Calculated properties

Crystal  Symmetry  System  Method  Remark  Result
RhAl  Pm-3m  free-standing 0.63 nm thick (110) film, 3 atomic layers, with 8 H atoms/nm² adsorbed in an ordered layer on the top face, 300 K, current along [1-10]  PBEsol on rescaled r²SCAN geometries  not checked against measurements  width-normalised Sharvin conductance GSh/W 4.94 G₀/nm; ballistic Landauer conductance per cross-sectional area G/A 0.607 ×10¹⁵ S/m²; ballistic conductance per unit area relative to bulk 1.44; σ/σ_bulk (same constant τ) 1.12; G_bal/G_bal,clean along the same crystal direction 0.903
MoSi2  #139  free-standing 1.13 nm thick (110) film, slab of 5 atomic layers, ordered F adlayer (5.6 atoms/nm²) on the top surface, 300 K, transport along [1-10]  DFT-r2SCAN  not checked against measurements  width-normalised Sharvin conductance GSh/W 3.51 G₀/nm; ballistic Landauer conductance per cross-sectional area G/A 0.240 ×10¹⁵ S/m²; ballistic conductance per unit area relative to bulk 2.13; σ/σ_bulk (same constant τ) 1.50; G_bal/G_bal,clean along the same crystal direction 0.628
ZrN  #225  free-standing 1.83 nm thick (100) film, 8 atomic layers thick, [011] transport direction, T = 300 K  DFT-r2SCAN  not checked against measurements  ballistic electrical conductance per unit width with a rigid -0.2 eV shift of the Fermi level 22.4 G₀/nm; ballistic electrical conductance per unit width with a rigid -0.1 eV shift of the Fermi level 23.0 G₀/nm; ballistic electrical conductance per unit width with a rigid +0.1 eV shift of the Fermi level 24.1 G₀/nm; ballistic electrical conductance per unit width with a rigid +0.2 eV shift of the Fermi level 25.4 G₀/nm
NiSi  #62  free-standing 1.17 nm thick (010) film, slab of 7 atomic layers, ordered H adlayer (3.5 atoms/nm²) on the top surface, 300 K, transport along [100]  RPBE on rescaled r²SCAN geometries  not checked against measurements  width-normalised Sharvin conductance GSh/W 7.47 G₀/nm; ballistic Landauer conductance per cross-sectional area G/A 0.488 ×10¹⁵ S/m²; ballistic conductance per unit area relative to bulk 0.765; σ/σ_bulk (same constant τ) 0.482; G_bal/G_bal,clean along the same crystal direction 0.836
Ru  #194  free-standing 0.21 nm thick (0001) film, conduction along [11-20] at 300 K, thickness of 1 atomic plane  PBEsol on rescaled r²SCAN geometries  not checked against measurements  ballistic electrical conductance per unit width with a rigid -0.2 eV shift of the Fermi level 10.6 G₀/nm; ballistic electrical conductance per unit width with a rigid -0.1 eV shift of the Fermi level 10.5 G₀/nm; ballistic electrical conductance per unit width with a rigid +0.1 eV shift of the Fermi level 10.1 G₀/nm; ballistic electrical conductance per unit width with a rigid +0.2 eV shift of the Fermi level 9.94 G₀/nm
WSi2  #139  free-standing 1.82 nm thick (110) film, 8 atomic layers thick, [1-10] transport direction, T = 300 K  DFT-r2SCAN  not checked against measurements  ballistic electrical conductance per unit width with a rigid -0.2 eV shift of the Fermi level 7.95 G₀/nm; ballistic electrical conductance per unit width with a rigid -0.1 eV shift of the Fermi level 6.66 G₀/nm; ballistic electrical conductance per unit width with a rigid +0.1 eV shift of the Fermi level 8.45 G₀/nm; ballistic electrical conductance per unit width with a rigid +0.2 eV shift of the Fermi level 8.41 G₀/nm
CoSi2  Fm-3m  free-standing 0.71 nm thick (100) film, 5 atomic layers, both faces Si-terminated, with 7.1 Cl atoms/nm² adsorbed in an ordered layer on the top face, 300 K, current along [011]  DFT-r2SCAN  not checked against measurements  ballistic electrical conductance per unit width with a rigid -0.2 eV shift of the Fermi level 7.73 G₀/nm; ballistic electrical conductance per unit width with a rigid -0.1 eV shift of the Fermi level 6.96 G₀/nm; ballistic electrical conductance per unit width with a rigid +0.1 eV shift of the Fermi level 6.92 G₀/nm; ballistic electrical conductance per unit width with a rigid +0.2 eV shift of the Fermi level 7.22 G₀/nm
TiN  #225  free-standing 0.61 nm thick (111) film, thickness 5 atomic layers, two Ti-terminated surfaces, T = 300 K, I ∥ [1-21]  DFT-r2SCAN  not checked against measurements; magnetic here, unlike the bulk, perhaps spuriously  ballistic electrical conductance per unit width with a rigid -0.2 eV shift of the Fermi level 5.17 G₀/nm; ballistic electrical conductance per unit width with a rigid -0.1 eV shift of the Fermi level 5.04 G₀/nm; ballistic electrical conductance per unit width with a rigid +0.1 eV shift of the Fermi level 5.79 G₀/nm; ballistic electrical conductance per unit width with a rigid +0.2 eV shift of the Fermi level 6.24 G₀/nm
Rh  Fm-3m  free-standing 1.76 nm thick (111) film, 8 atomic layers, with 8 F atoms/nm² adsorbed in an ordered layer on the top face, 300 K, current along [1-21]  DFT-r2SCAN  not checked against measurements  ballistic electrical conductance per unit width with a rigid -0.2 eV shift of the Fermi level 37.9 G₀/nm; ballistic electrical conductance per unit width with a rigid -0.1 eV shift of the Fermi level 37.0 G₀/nm; ballistic electrical conductance per unit width with a rigid +0.1 eV shift of the Fermi level 34.4 G₀/nm; ballistic electrical conductance per unit width with a rigid +0.2 eV shift of the Fermi level 35.3 G₀/nm
NbAs  #109  free-standing 0.59 nm thick (001) film, 4-atomic-layer asymmetric slab, ordered H adsorption on the Nb-terminated top side at 8.3 × 10¹⁴ atoms/cm², 300 K, conduction along the high-conductance in-plane <100> axis  DFT-r2SCAN  not checked against measurements; magnetic here, unlike the bulk, perhaps spuriously; functionals differ widely on its moments; very sensitive to the Fermi level  ballistic electrical conductance per unit width with a rigid -0.2 eV shift of the Fermi level 3.79 G₀/nm; ballistic electrical conductance per unit width with a rigid -0.1 eV shift of the Fermi level 3.31 G₀/nm; ballistic electrical conductance per unit width with a rigid +0.1 eV shift of the Fermi level 1.95 G₀/nm; ballistic electrical conductance per unit width with a rigid +0.2 eV shift of the Fermi level 2.42 G₀/nm
AlRu  #221  free-standing 0.43 nm thick (111) film, thickness 5 atomic layers, two Al-terminated surfaces, T = 300 K, I ∥ [1-21]  RPBE on rescaled r²SCAN geometries  not checked against measurements; functionals differ widely on its moments  ballistic electrical conductance per unit width with a rigid -0.2 eV shift of the Fermi level 4.46 G₀/nm; ballistic electrical conductance per unit width with a rigid -0.1 eV shift of the Fermi level 4.06 G₀/nm; ballistic electrical conductance per unit width with a rigid +0.1 eV shift of the Fermi level 5.27 G₀/nm; ballistic electrical conductance per unit width with a rigid +0.2 eV shift of the Fermi level 5.61 G₀/nm
AlNi  #221  free-standing 1.07 nm thick (111) film, thickness 13 atomic layers, two Al-terminated surfaces, T = 300 K, I ∥ [1-21]  DFT-r2SCAN  not checked against measurements  ballistic electrical conductance per unit width with a rigid -0.2 eV shift of the Fermi level 10.9 G₀/nm; ballistic electrical conductance per unit width with a rigid -0.1 eV shift of the Fermi level 10.1 G₀/nm; ballistic electrical conductance per unit width with a rigid +0.1 eV shift of the Fermi level 9.98 G₀/nm; ballistic electrical conductance per unit width with a rigid +0.2 eV shift of the Fermi level 10.9 G₀/nm
Cu  #225  free-standing 0.72 nm thick (100) film, slab of 4 atomic layers, ordered H adlayer (7.8 atoms/nm²) on the top surface, 300 K, transport along [011]  PBEsol on rescaled r²SCAN geometries  not checked against measurements  width-normalised Sharvin conductance GSh/W 6.27 G₀/nm; ballistic Landauer conductance per cross-sectional area G/A 0.681 ×10¹⁵ S/m²; ballistic conductance per unit area relative to bulk 0.576; σ/σ_bulk (same constant τ) 0.391; G_bal/G_bal,clean along the same crystal direction 0.552
Ir  #225  free-standing 1.11 nm thick (111) film, slab of 5 atomic layers, ordered F adlayer (7.8 atoms/nm²) on the top surface, 300 K, transport along [1-21]  PBEsol on rescaled r²SCAN geometries  not checked against measurements  ballistic electrical conductance per unit width with a rigid -0.2 eV shift of the Fermi level 21.9 G₀/nm; ballistic electrical conductance per unit width with a rigid -0.1 eV shift of the Fermi level 23.3 G₀/nm; ballistic electrical conductance per unit width with a rigid +0.1 eV shift of the Fermi level 20.1 G₀/nm; ballistic electrical conductance per unit width with a rigid +0.2 eV shift of the Fermi level 20.9 G₀/nm
MoP  P-6m2  free-standing 1.75 nm thick (0001) film, 11 atomic layers, both faces Mo-terminated, with 5.5 H atoms/nm² adsorbed in an ordered layer on the top face, 300 K, current along [11-20]  PBEsol on rescaled r²SCAN geometries  not checked against measurements  ballistic electrical conductance per unit width with a rigid -0.2 eV shift of the Fermi level 13.0 G₀/nm; ballistic electrical conductance per unit width with a rigid -0.1 eV shift of the Fermi level 12.1 G₀/nm; ballistic electrical conductance per unit width with a rigid +0.1 eV shift of the Fermi level 11.7 G₀/nm; ballistic electrical conductance per unit width with a rigid +0.2 eV shift of the Fermi level 12.0 G₀/nm
Al  #225  free-standing 2.99 nm thick (100) film, 15 atomic layers thick, [001] transport direction, T = 300 K  DFT-r2SCAN  not checked against measurements  width-normalised Sharvin conductance GSh/W 51.6 G₀/nm; ballistic Landauer conductance per cross-sectional area G/A 1.34 ×10¹⁵ S/m²; ballistic conductance per unit area relative to bulk 0.905; σ/σ_bulk (same constant τ) 0.870
Mo  #229  free-standing 0.73 nm thick (111) film, slab of 8 atomic layers, ordered H adlayer (5.8 atoms/nm²) on the top surface, 300 K, transport along [10-1]  DFT-r2SCAN  not checked against measurements  ballistic electrical conductance per unit width with a rigid -0.2 eV shift of the Fermi level 5.75 G₀/nm; ballistic electrical conductance per unit width with a rigid -0.1 eV shift of the Fermi level 5.60 G₀/nm; ballistic electrical conductance per unit width with a rigid +0.1 eV shift of the Fermi level 4.95 G₀/nm; ballistic electrical conductance per unit width with a rigid +0.2 eV shift of the Fermi level 4.03 G₀/nm
AlPt  #198  free-standing 0.49 nm thick (100) film, 4 atomic planes, Al/Pt-terminated top and bottom, each cut 0.92 Å above the next Al/Pt plane, 300 K, J ∥ lower-σ in-plane <100> axis  PBEsol + non-self-consistent spin-orbit coupling on rescaled r²SCAN geometries  not checked against measurements  width-normalised Sharvin conductance GSh/W 3.81 G₀/nm; ballistic Landauer conductance per cross-sectional area G/A 0.606 ×10¹⁵ S/m²; ballistic conductance per unit area relative to bulk 3.06; σ/σ_bulk (same constant τ) 3.98
NiSi2  #225  free-standing 1.79 nm thick (100) film, thickness 13 atomic layers, two Si-terminated surfaces, T = 300 K, I ∥ [001]  PBEsol on rescaled r²SCAN geometries  not checked against measurements  width-normalised Sharvin conductance GSh/W 14.6 G₀/nm; ballistic Landauer conductance per cross-sectional area G/A 0.630 ×10¹⁵ S/m²; ballistic conductance per unit area relative to bulk 1.14; σ/σ_bulk (same constant τ) 1.11
Au  Fm-3m  free-standing 1.86 nm thick (100) film, 9 atomic layers, 300 K, current along [001]  PBEsol + non-self-consistent spin-orbit coupling on rescaled r²SCAN geometries  not checked against measurements  ballistic electrical conductance per unit width with a rigid -0.2 eV shift of the Fermi level 18.6 G₀/nm; ballistic electrical conductance per unit width with a rigid -0.1 eV shift of the Fermi level 19.0 G₀/nm; ballistic electrical conductance per unit width with a rigid +0.1 eV shift of the Fermi level 20.1 G₀/nm; ballistic electrical conductance per unit width with a rigid +0.2 eV shift of the Fermi level 20.5 G₀/nm
Ta  #229  free-standing 1.15 nm thick (111) film, 12 atomic layers thick, [10-1] transport direction, T = 300 K  RPBE on rescaled r²SCAN geometries  not checked against measurements; functionals differ widely on its moments  ballistic electrical conductance per unit width with a rigid -0.2 eV shift of the Fermi level 10.6 G₀/nm; ballistic electrical conductance per unit width with a rigid -0.1 eV shift of the Fermi level 9.12 G₀/nm; ballistic electrical conductance per unit width with a rigid +0.1 eV shift of the Fermi level 7.54 G₀/nm; ballistic electrical conductance per unit width with a rigid +0.2 eV shift of the Fermi level 7.32 G₀/nm
CuAl2  I4/mcm  free-standing 0.57 nm thick (110) film, 5 atomic layers, both faces Al-terminated and cut 1.35 Å above the next Al layer, with 4.9 H atoms/nm² adsorbed in an ordered layer on the top face, 300 K, current along [1-1-1]  DFT-r2SCAN  not checked against measurements  ballistic electrical conductance per unit width with a rigid -0.2 eV shift of the Fermi level 4.87 G₀/nm; ballistic electrical conductance per unit width with a rigid -0.1 eV shift of the Fermi level 5.85 G₀/nm; ballistic electrical conductance per unit width with a rigid +0.1 eV shift of the Fermi level 5.06 G₀/nm; ballistic electrical conductance per unit width with a rigid +0.2 eV shift of the Fermi level 3.70 G₀/nm
WC  P-6m2  free-standing 0.43 nm thick (0001) film, 3 atomic layers, both faces W-terminated, 300 K, current along [11-20]  PBEsol on rescaled r²SCAN geometries  not checked against measurements; very sensitive to the Fermi level  ballistic electrical conductance per unit width with a rigid -0.2 eV shift of the Fermi level 3.49 G₀/nm; ballistic electrical conductance per unit width with a rigid -0.1 eV shift of the Fermi level 3.09 G₀/nm; ballistic electrical conductance per unit width with a rigid +0.1 eV shift of the Fermi level 5.40 G₀/nm; ballistic electrical conductance per unit width with a rigid +0.2 eV shift of the Fermi level 6.66 G₀/nm
CoSi  #198  free-standing 1.75 nm thick (100) film, 32-atomic-layer slab, Co/Si termination on both sides, each cleaved 0.87 Å above the next Co/Si layer, in-plane current along the more conductive <100> direction at 300 K  DFT-r2SCAN  not checked against measurements; magnetic here, unlike the bulk, perhaps spuriously; functionals differ widely on its moments  ballistic electrical conductance per unit width with a rigid -0.2 eV shift of the Fermi level 5.08 G₀/nm; ballistic electrical conductance per unit width with a rigid -0.1 eV shift of the Fermi level 3.99 G₀/nm; ballistic electrical conductance per unit width with a rigid +0.1 eV shift of the Fermi level 5.08 G₀/nm; ballistic electrical conductance per unit width with a rigid +0.2 eV shift of the Fermi level 4.98 G₀/nm
Co  #225  free-standing 0.2 nm thick (111) film, conduction along [1-21] at 300 K, thickness of 1 atomic plane  DFT-PBEsol  not checked against measurements  width-normalised Sharvin conductance GSh/W 7.99 G₀/nm; ballistic Landauer conductance per cross-sectional area G/A 3.10 ×10¹⁵ S/m²; ballistic conductance per unit area relative to bulk 1.85; σ/σ_bulk (same constant τ) 2.20; ratio of majority-spin to total ballistic conductance 20 %
Pt  #225  free-standing 3.05 nm thick (110) film, 22 atomic layers thick, [001] transport direction, T = 300 K  r²SCAN on rescaled PBEsol geometries  not checked against measurements  ballistic electrical conductance per unit width with a rigid -0.2 eV shift of the Fermi level 66.7 G₀/nm; ballistic electrical conductance per unit width with a rigid -0.1 eV shift of the Fermi level 69.2 G₀/nm; ballistic electrical conductance per unit width with a rigid +0.1 eV shift of the Fermi level 54.4 G₀/nm; ballistic electrical conductance per unit width with a rigid +0.2 eV shift of the Fermi level 44.7 G₀/nm
ScAl3  #221  free-standing 0.61 nm thick (100) film, thickness 3 atomic layers, two Al-terminated surfaces, plus an ordered top-side O adlayer, areal density 6 at./nm², T = 300 K, I ∥ [011]  DFT-r2SCAN  not checked against measurements  width-normalised Sharvin conductance GSh/W 3.85 G₀/nm; ballistic Landauer conductance per cross-sectional area G/A 0.486 ×10¹⁵ S/m²; ballistic conductance per unit area relative to bulk 0.851; σ/σ_bulk (same constant τ) 0.723; G_bal/G_bal,clean along the same crystal direction 0.708
Al3Ti  I4/mmm  free-standing 1.07 nm thick (001) film, D022 structure, 5 atomic layers, both faces Al-terminated, 300 K, current along [110]  DFT-r2SCAN  not checked against measurements  width-normalised Sharvin conductance GSh/W 5.30 G₀/nm; ballistic Landauer conductance per cross-sectional area G/A 0.384 ×10¹⁵ S/m²; ballistic conductance per unit area relative to bulk 0.777; σ/σ_bulk (same constant τ) 0.522
W  #229  free-standing 3.02 nm thick (111) film, 33 atomic layers thick, [10-1] transport direction, T = 300 K  PBEsol + non-self-consistent spin-orbit coupling on rescaled r²SCAN geometries  not checked against measurements  width-normalised Sharvin conductance GSh/W 14.7 G₀/nm; ballistic Landauer conductance per cross-sectional area G/A 0.379 ×10¹⁵ S/m²; ballistic conductance per unit area relative to bulk 0.460; σ/σ_bulk (same constant τ) 0.210
Ag  #225  free-standing 0.44 nm thick (110) film, 3 atomic layers thick, [001] transport direction, T = 300 K  PBEsol on rescaled r²SCAN geometries  not checked against measurements  width-normalised Sharvin conductance GSh/W 5.26 G₀/nm; ballistic Landauer conductance per cross-sectional area G/A 0.948 ×10¹⁵ S/m²; ballistic conductance per unit area relative to bulk 1.09; σ/σ_bulk (same constant τ) 0.944
TaN  #187  free-standing 0.72 nm thick (0001) film, thickness 5 atomic layers, two Ta-terminated surfaces, plus an ordered top-side O adlayer, areal density 6.7 at./nm², T = 300 K, I ∥ [1-100]  PBEsol + non-self-consistent spin-orbit coupling on rescaled r²SCAN geometries  not checked against measurements; a slightly lower magnetic state may exist  ballistic electrical conductance per unit width with a rigid -0.2 eV shift of the Fermi level 7.44 G₀/nm; ballistic electrical conductance per unit width with a rigid -0.1 eV shift of the Fermi level 7.30 G₀/nm; ballistic electrical conductance per unit width with a rigid +0.1 eV shift of the Fermi level 6.21 G₀/nm; ballistic electrical conductance per unit width with a rigid +0.2 eV shift of the Fermi level 5.11 G₀/nm
AlCo  #221  free-standing 1.2 nm thick (110) film, slab of 6 atomic layers, ordered H adlayer (8.9 atoms/nm²) on the top surface, 300 K, transport along [1-10]  r²SCAN on rescaled PBEsol geometries  not checked against measurements  ballistic electrical conductance per unit width with a rigid -0.2 eV shift of the Fermi level 6.99 G₀/nm; ballistic electrical conductance per unit width with a rigid -0.1 eV shift of the Fermi level 7.05 G₀/nm; ballistic electrical conductance per unit width with a rigid +0.1 eV shift of the Fermi level 5.75 G₀/nm; ballistic electrical conductance per unit width with a rigid +0.2 eV shift of the Fermi level 5.17 G₀/nm